Computed values

| Crystal | Case | Theory | Remark | Result |
|---|---|---|---|---|
| pristine W(110) | C atom (bonded to H, 2 C and Ru; one of 2 alike) of intact adsorbed tricarbonyl(1,3-cyclohexadiene)ruthenium, coverage 0.88 per nm² | r²SCAN ΔSCF on r²SCAN+rVV10 geometries | not checked against measurements; partly dissociated, with a bond stretched by over 18% | core-level C 1s binding-energy shift (relative to C bonded to H, 2 C and Ru in gaseous Ru(chd)(CO)3, a mean over 2 such atoms, after adding the adsorbate-free surface's work function) -1.43 eV; initial-state part of the C 1s shift (relative to C bonded to H, 2 C and Ru in gaseous Ru(chd)(CO)3, a mean over 2 such atoms, after adding the adsorbate-free surface's work function) 0.91 eV; final-state (screening) part of the C 1s shift (relative to C bonded to H, 2 C and Ru in gaseous Ru(chd)(CO)3, a mean over 2 such atoms, after adding the adsorbate-free surface's work function) -2.34 eV |
| the aqueous half-reaction [WOF3(OH)(H2O)]⁻ + e⁻ ⇌ [WF3(OH)3]²⁻ | - | ωB97M-V/C-PCM//B3LYP-D4 with no outer waters and a literature proton hydration energy | the same calculation in ωB97M-V/SMD missed its lab check | E°_red (vs. SHE) -1.51 V |
| an O vacancy near the interface of Al2SiO5 on GaN(0001) | 4.0 Å into the amorphous Al2SiO5 from interface 1, the Ga face, (0001), of GaN against Al2SiO5, at a site bonded to 2 Al + 1 Si | HSE06 | one site in one model | total spin moment in charge state +2 0.00 μ_B; shortest Al-Al distance across the vacancy in charge state +2 2.99 Å |
| reaction Hf(NH3)(Cp)* → Hf(NH3)* + (Cp)* on Hf/N-terminated HfN(100) | - | harmonic transition-state theory on optB88-vdW//rev-vdW-DF2 | the same calculation in rev-vdW-DF2 missed its lab check on barriers; only an estimate, as no saddle converged | log10(kf/s⁻¹) at 200 °C -5.1; log10(kf/s⁻¹) at 300 °C -1.9; log10(kf/s⁻¹) at 400 °C 0.4; 300 °C reverse rate constant per site at unit coverages, log10(k/s⁻¹) 2.9 |
| a-Si:H (10% H, H12Si108 cell) | reaction Si-Si + HBr → Si-Br + H-Si of one molecule with one Si-Si bond, lowest found in a search over such bonds | r²SCAN on r²SCAN+rVV10 geometries | barely checked against measurements; a learned potential made the glass; some cells of the glass have a lower form; probably about 0.2 eV too low, to judge by coupled cluster on molecules; the molecule may have easier ways to react; the attacked bond doesn't fully break | transition-state energy relative to the gas-phase molecule and pristine glass 0.22 eV |
| one Co atom adsorbed on two Re monolayers grown pseudomorphically on Ru(0001) | - | RPBE | not checked against measurements; the added element's arrangement is assumed | lowest hopping diffusion barrier 0.266 eV |
| Si0.5Ge0.5(100), with OH on each dimer's Si and H on its Ge, on alternate sides of the row | band of the antisymmetric Hf-N stretch of N bonded to two C and Hf (mixed with the rock of CH3 bonded to N; symmetric N-C stretch of CH3 bonded to N; 2 modes per cell) at the reacting site after the step O-H* + Hf(NMe2)4 → O-Hf(NMe2)3* + HNMe2, 1.2 nm² cell | PBEsol | not checked against measurements; one random arrangement of the alloy; the product may have lower forms; rough, from few k-points | infrared intensity per cell, sum of the two in-plane polarizations 110 km/mol |
| gas-phase reaction Al(CH3O)(CH3)Cl + CH3OH → Al(CH3O)2Cl + CH4 | - | transition-state theory with Eckart tunneling on ωB97M-V//ωB97X-D3(BJ) | this method missed its lab check on rates; overstated, as the saddle lies below the reactants | base-10 logarithm of the limiting high-pressure rate constant k∞ in cm³ molecule⁻¹ s⁻¹ at 100 °C -13.3; base-10 logarithm of the limiting high-pressure rate constant k∞ in cm³ molecule⁻¹ s⁻¹ at 200 °C -13.6; base-10 logarithm of the limiting high-pressure rate constant k∞ in cm³ molecule⁻¹ s⁻¹ at 300 °C -13.7; base-10 logarithm of the limiting high-pressure rate constant k∞ in cm³ molecule⁻¹ s⁻¹ at 400 °C -13.8 |
| α-Al2O3 (0001) surface without adsorbates | etch step Br2(g) → Br (on 1 Al) + Br (on 1 O), with the surface's O-Al formed (Br2 breaking its Br-Br bond), 1.37 nm² cell | r²SCAN+rVV10 | charges from the smooth valence density | sum of the Bader charges of the atoms from the gas phase (products adsorbed) -0.44 e |
| NiHCl* → NiCl* + H* on the Al-terminated Ni2Al3(10-11) surface | - | harmonic transition-state theory on rev-vdW-DF2 | this method missed its lab check on barriers | log10(kf/s⁻¹) at 200 °C 9.5; log10(kf/s⁻¹) at 300 °C 10.2; log10(kf/s⁻¹) at 400 °C 10.7; 300 °C reverse rate constant per site at unit coverages, log10(k/s⁻¹) 9.3 |
| Zn-Ti co-doped h-BN-like AlN (16.7% Zn, 16.7% Ti of cation sites), constrained to be planar | clamped to the wurtzite phase's (0001) plane at 0% biaxial strain, one quasi-random Al32Zn8Ti8N48 cell | r²SCAN+rVV10 | - | average effective coordination number of N 3.5; mean interatomic distance from N to its bonded neighbors 1.854 Å |
| hexagonal gallium nitride | Sb(Ga) defect, charge +1, 1 unpaired electron, no free-carrier scattering, 1e20 defects/cm³, averaged over directions | PBEsol (partly with r²SCAN force constants) + T-matrix and Boltzmann transport | the same calculation in r2SCAN missed its lab check on dopants that give free carriers; leaves out scattering by the defect's spin or reorientation | κ_lat at 300 K with the defects modeled as pure mass disorder 155 W/(m·K) |
| germanium interstitial in amorphous Cu50Ta50 | relaxed from the largest voids, mean over sites | RPBE on r²SCAN geometries | the same calculation in r2SCAN missed its lab check; a learned potential made the glass; single hops understate the barrier to diffusion | migration barrier of the lowest-energy single hop, relative to its starting site 0.75 eV |
| amorphous In-Ga-Zn-O (In:Ga:Zn = 2:1:2) | Zn atom (bonded to 4 O; 3.59 Å from the defect) at an O vacancy with one H 2.9 Å away (charge -1; as H on metal; the missing O was bonded to 2 Ga and 1 Zn; the metals nearest to the vacant site are In at 2.1 Å, In at 2.1 Å, Zn at 2.2 Å, Zn at 3.3 Å and Ga at 3.4 Å) | r2SCAN | such values missed their lab check; a learned potential made the glass; it may ionize in a larger cell; metals trap two of the electrons, and in HSE06 such forms are almost never as stable as charge +1; includes a lasting rearrangement of the glass | nuclear quadrupole coupling constant C_Q of ⁶⁷Zn 16.0 MHz; asymmetry parameter of the nuclear quadrupole interaction 0.62 |
| diamond cubic silicon | B(Si) defect, charge -1 | HSE06 (partly with r²SCAN force constants) + T-matrix | not checked against measurements | lowest resonant phonon-scattering frequency, sharp or broad, from the scattering phase shifts 7.0 THz |
| gaseous InCl2(AsH3) | name: (arsine)dichloroindium | binary-encounter-Bethe (BEB) theory on G0W0 levels//ωB97X-D3(BJ) | not checked against measurements | rate coefficient for ionization by electron impact (Maxwell–Boltzmann distribution, k_BT_e = 2 eV) 6.2e-16 m³/s; rate coefficient for ionization by electron impact (Maxwell–Boltzmann distribution, k_BT_e = 3 eV) 4.7e-15 m³/s; rate coefficient for ionization by electron impact (Maxwell–Boltzmann distribution, k_BT_e = 5 eV) 2.8e-14 m³/s; rate coefficient for ionization by electron impact (Maxwell–Boltzmann distribution, k_BT_e = 10 eV) 1.3e-13 m³/s |
| amorphous In-Zn oxide (In:Zn = 1:5) | O atom (neighbours Zn at 2.02 Å (which has 3 O), Zn at 2.05 Å (4 O), Zn at 2.08 Å (4 O), Zn at 2.11 Å (4 O), Zn at 2.17 Å (4 O); 2.75 Å from the defect) at an O vacancy (charge 0; the missing O was bonded to 4 Zn; nearest metals Zn at 1.7 Å, Zn at 1.8 Å, Zn at 1.9 Å, Zn at 2.1 Å and Zn at 3.2 Å) | r²SCAN with a full core hole | such values missed their lab check; a learned potential made the glass; it may ionize in a larger cell | O K-edge XAS onset shift vs. the same atom in the defect-free structure -0.33 eV; shift of the intensity-weighted mean energy of the O K-edge absorption vs. the same atom with the defect absent -0.06 eV |
| an O vacancy near the interface of SiO2 on Si(001) (model 3) | 0.9 Å into the Si from interface 1, total charge 0, reaction: Si-Si + H2O → Si-OH + H-Si | r²SCAN + transition-state theory with a kT/h prefactor | one path at one site in one model; the bonds that change differ from those named; not checked against measurements | log10 of the ZPE-corrected reverse rate constant in s⁻¹ at 125 °C -6.1; log10 of the ZPE-corrected reverse rate constant in s⁻¹ at 400 °C 1.9 |
| amorphous SiO2 with a surface concentration of 1.4 free –OH sites/nm² | etch step (*O)3SiF + HF(g) + H2O(g) → (*O)2SiF2 + *OH + H2O(g) (HF breaking the Si-O back bond, with H2O as the proton's relay), at the Si that starts bonded to F at 1.58, O at 1.63, O at 1.63 and O at 1.65 Å, whose 1.65 Å bond breaks, 1.45 nm² cell | r²SCAN+rVV10 | one patch of a glass that a learned potential made; one site of one small amorphous model; the surface is metastable, as it has a lower form | highest occupied level of the slab relative to the vacuum level before reaction -8.04 eV; slab conduction band minimum (CBM) including surface states, relative to vacuum, before reaction -2.21 eV |
| thermal ALD of CuAl on Al/Cu-terminated η2-CuAl(001) (axes b < c < a) from Cu(P(CH3)3)Cp, then Al(CH3)3 | doses: 10 Pa for 2 s then 100 Pa for 10 s, with 5 s purges | a mean-field microkinetic model on rev-vdW-DF2 (worse than guessing on published processes) | this model missed its lab check; the precursor already loosens a ligand as it lands; the model has no sink for the precursor's carbon, so any that stays limits growth; saturation is unsure, as dense layers rebuild the surface; the cycles deposit an excess of the co-reactant's metal, with solid C favoured; the co-reactant alone keeps depositing its own metal | net number of Al atoms deposited per unit area per cycle at 400 °C 3.6 atoms/nm²; net number of Cu atoms deposited per unit area per cycle at 400 °C 0.00 atoms/nm² |
| reaction TaCl* → Ta* + Cl* on Al-terminated Al3Ta(110) precovered with 17.2 Al per nm² | 1.4 nm² cell | RPBE//rev-vdW-DF2 | the surface itself rearranges; an adsorbed state may be short-lived; a lower path, on which other bonds change too, may exist; the top lies below the separated reactants or products | reverse activation barrier from the separately adsorbed products -0.03 eV |
| AlMe2(OiPr) adsorbed on hydroxylated wurtzite ZnO(0001), with 5.6 bridging OH per nm² | coverage 0.92 per nm², intact | HSE06-D3//r²SCAN+rVV10 | not checked against measurements; the slab has an unscreened polarization field; counts from the monomer, though the vapour can be largely dimers; a bond of the surface opens | energy of adsorption, negative when adsorption is favorable -3.10 eV |
| B at the Σ13 (320)[001] symmetric tilt grain boundary in fcc Cu | substituting on the most compressed Cu site, one solute atom per 0.69 nm² | r2SCAN | this method missed its lab check | E_seg vs. interstitial solute in bulk Cu (E_seg < 0: segregation favored) -1.54 eV |
| an O vacancy with added N near the interface of amorphous ZrO2 on amorphous Al2O3 | 0.1 Å into the amorphous Al2O3 from interface 1 | TASK | one site in one model; a metastable level in HSE06; the same calculation in HSE06 missed its lab check | Fermi level above the amorphous ZrO2 VBM at which charge states +1 and 0 have equal formation energy 1.94 eV |